Q: What does HSE06 give for Mg₂MnAsO₆ [P1]?
A: The calculated least direct gap is 2.81 eV.

Q: What does HSE06 give for Y₃BSe₆ [Cmc2₁]?
A: The calculated least direct gap is 2.42 eV and the calculated band gap with spin-orbit coupling is 2.28 eV.